BaIn₃Lu₂ in I4/mmm, No. 139, (001) facet by PBE → vacuum work function 2.20 eV
BaNiSn3 in I4mm, (100) surface, no spin by PBE → vacuum work function 3.57 eV
Pd₂RbS₂ in I4/mmm, No. 139, (103) facet by r²SCAN → vacuum work function 4.29 eV
Al₈As₉Zn in I4̄m2, No. 119, (100) facet, alternate slab termination by r²SCAN → vacuum work function 5.65 eV
HTc₂ in P3̄m1, No. 164, (011̄1) facet by r2SCAN+rVV10 → vacuum work function 4.79 eV
Hf₂PdTc in Fm3̄m, No. 225, (110) facet by r2SCAN+rVV10 → vacuum work function 4.42 eV
ReOs in Pmma, (001) surface by PBE → vacuum work function 4.90 eV
In₃Zr in I4/mmm, No. 139, (110) facet by r2SCAN+rVV10 → vacuum work function 4.04 eV
CaRh₂Si₂ in I4/mmm, No. 139, (103) facet by r2SCAN+rVV10 → vacuum work function 4.03 eV
BOs₃Pa in Pm3̄m, No. 221, (110) facet by r²SCAN → vacuum work function 4.46 eV
B₂Ir₂Na in I4/mmm, No. 139, (001) facet by r²SCAN → vacuum work function 1.62 eV
AcTcGe in P4/nmm, (001) surface by r2SCAN+rVV10 → vacuum work function 2.29 eV